First-principles data

Task: estimate the DFT-r2SCAN result for an In atom (bonded to 5 O and 1 H; to 5 O without the defect; 2.21 Å from the defect) at an O vacancy holding one H (charge +1; as H on metal; the missing O was bonded to 4 In; nearest metals In at 2.0 Å, In at 2.5 Å, In at 2.6 Å, In at 3.0 Å and In at 3.7 Å) in amorphous In₂O₃ (remark: such values missed their lab check, which had only other elements; a learned potential made the glass).
Answer: quadrupole coupling C_Q of ¹¹⁵In 320 MHz and field-gradient asymmetry η 0.41

Task: estimate the LAK on r²SCAN geometries result for an In atom (bonded to 5 O at 2.04 to 2.16 Å) in amorphous In-Ga-Zn-O (In:Ga:Zn = 4:1:1) (quenched structure 1, no defects) (remark: such values missed their lab check, which had only other elements; a learned potential made the glass).
Answer: quadrupole coupling C_Q of ¹¹⁵In 154 MHz

Task: estimate the DFT-r2SCAN result for an In atom (bonded to 6 O; 3.55 Å from the defect) at an O vacancy (charge +2; the missing O was bonded to 1 In and 2 Ga; nearest metals Ga at 2.1 Å, In at 2.3 Å, Ga at 2.8 Å, In at 3.4 Å and Ga at 3.4 Å) in amorphous ternary oxide containing indium and gallium in a mole ratio of 3 to 1 (remark: such values missed their lab check, which had only other elements; a learned potential made the glass; includes a lasting rearrangement of the glass).
Answer: quadrupole coupling C_Q of ¹¹⁵In 198 MHz and field-gradient asymmetry η 0.14

Task: estimate the r²SCAN with semicore states result for an In atom (bonded to 5 O at 2.08 to 2.30 Å) in amorphous InGaZnO₄ with a low mass density of 5.24 g cm⁻³ (quenched structure 5, no defects) (remark: such values missed their lab check, which had only other elements; a learned potential made the glass).
Answer: quadrupole coupling C_Q of ¹¹⁵In -200 MHz

Task: estimate the r²SCAN with semicore states result for an In atom (bonded to 6 O at 2.11 to 2.31 Å) in amorphous In-Ga-Zn-O (In:Ga:Zn = 4:2:3) (quenched structure 3, no defects) (remark: such values missed their lab check, which had only other elements; a learned potential made the glass).
Answer: quadrupole coupling C_Q of ¹¹⁵In 170 MHz

Task: estimate the HSE06 on r²SCAN geometries result for an In atom (bonded to 6 O at 2.13 to 2.21 Å) in amorphous In-Ga-Zn-O (In:Ga:Zn = 2:1:1) (quenched structure 5, no defects) (remark: such values missed their lab check, which had only other elements; a learned potential made the glass).
Answer: quadrupole coupling C_Q of ¹¹⁵In -90 MHz

Task: estimate the LAK on r²SCAN geometries result for an In atom (bonded to 5 O; 3.48 Å from the defect) at an O vacancy holding one H (charge +1; as H on metal; the missing O was bonded to 4 Zn; nearest metals Zn at 1.8 Å, Zn at 1.8 Å, Zn at 2.4 Å, Zn at 2.9 Å and Zn at 3.1 Å) in amorphous ternary oxide containing indium and zinc in a mole ratio of 1 to 5 (remark: such values missed their lab check, which had only other elements; a learned potential made the glass).
Answer: quadrupole coupling C_Q of ¹¹⁵In -226 MHz

Task: estimate the HSE06 on r²SCAN geometries result for an In atom (bonded to 6 O; 3.18 Å from the defect) at an O vacancy (charge 0; the missing O was bonded to 2 In and 1 Zn; nearest metals In at 1.4 Å, In at 2.1 Å, Zn at 2.2 Å, In at 3.2 Å and Zn at 3.3 Å) in amorphous In-Ga-Zn-O (In:Ga:Zn = 5:1:3) (remark: such values missed their lab check, which had only other elements; a learned potential made the glass).
Answer: quadrupole coupling C_Q of ¹¹⁵In -91 MHz

Task: estimate the HSE06 on r²SCAN geometries result for an In atom (bonded to 5 O; to 6 O without the defect; 1.91 Å from the defect) at an O vacancy holding one H (charge -1; as H on metal; the missing O was bonded to 4 In; nearest metals In at 1.7 Å, In at 1.9 Å, In at 2.2 Å, In at 3.1 Å and In at 3.7 Å) in amorphous In-Ga-Zn oxide (In:Ga:Zn = 10:1:1) (remark: such values missed their lab check, which had only other elements; a learned potential made the glass; it may ionize in a larger cell; metals trap two of the electrons, and in HSE06 such forms are almost never as stable as charge +1).
Answer: quadrupole coupling C_Q of ¹¹⁵In -259 MHz

Task: estimate the HSE06 on r²SCAN geometries result for an In atom (bonded to 5 O; 2.78 Å from the defect) at interstitial H (charge -1; as a hydroxyl; nearest metals In at 2.6 Å, In at 2.7 Å, In at 2.8 Å, In at 2.9 Å and In at 2.9 Å) in amorphous In-Zn oxide (In:Zn = 5:1) (remark: such values missed their lab check, which had only other elements; a learned potential made the glass; it may ionize in a larger cell; metals trap two of the electrons, and in HSE06 such forms are almost never as stable as charge +1; includes a lasting rearrangement of the glass).
Answer: quadrupole coupling C_Q of ¹¹⁵In -186 MHz

Q: What does DFT-r2SCAN give for an In atom (bonded to 6 O; 2.65 Å from the defect) at interstitial H (charge +1; as a hydroxyl; nearest metals Zn at 2.4 Å, In at 2.6 Å, In at 2.7 Å, Zn at 2.8 Å and Ga at 2.9 Å) in amorphous In-Ga-Zn-O (In:Ga:Zn = 2:2:1) (remark: such values missed their lab check, which had only other elements; a learned potential made the glass)?
A: The quadrupole coupling C_Q of ¹¹⁵In is -244 MHz and the field-gradient asymmetry η is 0.52.

Task: estimate the r²SCAN with semicore states result for an In atom (bonded to 6 O at 2.14 to 2.47 Å) in amorphous In-Zn oxide (In:Zn = 2:1) (defect-free, quenched sample 2) (remark: such values missed their lab check, which had only other elements; a learned potential made the glass).
Answer: quadrupole coupling C_Q of ¹¹⁵In 197 MHz

Q: What does DFT-r2SCAN give for an In atom (bonded to 5 O at 2.07 to 2.24 Å) in amorphous In-Ga-Zn oxide (In:Ga:Zn = 1:1:2) (defect-free, quenched sample 3) (remark: such values missed their lab check, which had only other elements; a learned potential made the glass)?
A: The quadrupole coupling C_Q of ¹¹⁵In is -217 MHz and the field-gradient asymmetry η is 0.79.

Q: What does HSE06 on r²SCAN geometries give for an In atom (bonded to 6 O; 3.08 Å from the defect) at interstitial H (charge +1; as a hydroxyl; nearest metals Ga at 2.4 Å, In at 2.7 Å, Ga at 3.0 Å, Ga at 3.0 Å and In at 3.1 Å) in amorphous ternary oxide containing indium and gallium in a mole ratio of 1 to 1 (remark: such values missed their lab check, which had only other elements; a learned potential made the glass)?
A: The quadrupole coupling C_Q of ¹¹⁵In is 184 MHz.

Task: estimate the DFT-r2SCAN result for an In atom (bonded to 5 O; 3.96 Å from the defect) at an O vacancy holding two H (charge +2; as one H on metal and a hydroxyl; the missing O was bonded to 3 Ga; nearest metals Ga at 2.0 Å, Ga at 2.2 Å, Ga at 2.6 Å, Ga at 3.2 Å and Ga at 3.4 Å) in amorphous In-Ga oxide (In:Ga = 1:5) (remark: such values missed their lab check, which had only other elements; a learned potential made the glass).
Answer: quadrupole coupling C_Q of ¹¹⁵In -174 MHz and field-gradient asymmetry η 0.83

Task: estimate the DFT-r2SCAN result for an In atom (bonded to 5 O; 3.77 Å from the defect) at an O vacancy holding one H (charge -1; as H on metal; the missing O was bonded to 1 Ga and 3 Zn; nearest metals Ga at 1.7 Å, Zn at 2.0 Å, Zn at 2.7 Å, Zn at 3.1 Å and Zn at 3.2 Å) in amorphous In-Ga-Zn-O (In:Ga:Zn = 1:3:6) (remark: such values missed their lab check, which had only other elements; a learned potential made the glass; it may ionize in a larger cell; metals trap two of the electrons, and in HSE06 such forms are almost never as stable as charge +1).
Answer: quadrupole coupling C_Q of ¹¹⁵In -179 MHz and field-gradient asymmetry η 0.50

Task: estimate the DFT-r2SCAN result for an In atom (bonded to 5 O; 2.22 Å from the defect) at an O vacancy (charge +2; the missing O was bonded to 2 In and 2 Zn; nearest metals In at 2.0 Å, In at 2.2 Å, Zn at 2.7 Å, Zn at 3.2 Å and Zn at 3.7 Å) in amorphous In-Ga-Zn oxide (In:Ga:Zn = 1:3:2) (remark: such values missed their lab check, which had only other elements; a learned potential made the glass).
Answer: quadrupole coupling C_Q of ¹¹⁵In 346 MHz and field-gradient asymmetry η 0.24

Task: estimate the HSE06 on r²SCAN geometries result for an In atom (bonded to 6 O; 3.18 Å from the defect) at an O vacancy holding two H (charge +2; as one H on metal and a hydroxyl; the missing O was bonded to 2 In and 1 Zn; nearest metals Zn at 1.9 Å, In at 2.0 Å, In at 2.3 Å, In at 3.2 Å and In at 3.4 Å) in amorphous ternary oxide containing indium and zinc in a mole ratio of 1 to 1 (remark: such values missed their lab check, which had only other elements; a learned potential made the glass).
Answer: quadrupole coupling C_Q of ¹¹⁵In -283 MHz

Task: estimate the DFT-r2SCAN result for an In atom (bonded to 5 O at 2.05 to 2.33 Å) in amorphous In-Ga-Zn-O (In:Ga:Zn = 2:1:2) (quenched structure 3, no defects) (remark: such values missed their lab check, which had only other elements; a learned potential made the glass).
Answer: quadrupole coupling C_Q of ¹¹⁵In -290 MHz and field-gradient asymmetry η 0.34

Task: estimate the DFT-r2SCAN result for an In atom (bonded to 5 O; to 6 O without the defect; 3.54 Å from the defect) at an O vacancy (charge 0; the missing O was bonded to 4 Zn; nearest metals Zn at 1.5 Å, Zn at 1.8 Å, Zn at 1.9 Å, Zn at 3.2 Å and Zn at 3.3 Å) in amorphous In-Ga-Zn-O (In:Ga:Zn = 1:1:4) (remark: such values missed their lab check, which had only other elements; a learned potential made the glass).
Answer: quadrupole coupling C_Q of ¹¹⁵In -185 MHz and field-gradient asymmetry η 0.63

Q: What does LAK on r²SCAN geometries give for an In atom (bonded to 6 O at 2.12 to 2.22 Å) in amorphous In-Ga-Zn-O (In:Ga:Zn = 2:3:1) (quenched structure 2, no defects) (remark: such values missed their lab check, which had only other elements; a learned potential made the glass)?
A: The quadrupole coupling C_Q of ¹¹⁵In is 119 MHz.

Q: What does HSE06 on r²SCAN geometries give for an In atom (bonded to 5 O and 1 H; to 6 O without the defect; 1.80 Å from the defect) at an O vacancy holding two H (charge 0; as two H on metals; the missing O was bonded to 3 In and 1 Zn; nearest metals In at 2.1 Å, Zn at 2.1 Å, In at 2.2 Å, In at 2.6 Å and Zn at 2.9 Å) in amorphous ternary oxide containing indium and zinc in a mole ratio of 1 to 3 (remark: such values missed their lab check, which had only other elements; a learned potential made the glass)?
A: The quadrupole coupling C_Q of ¹¹⁵In is -322 MHz.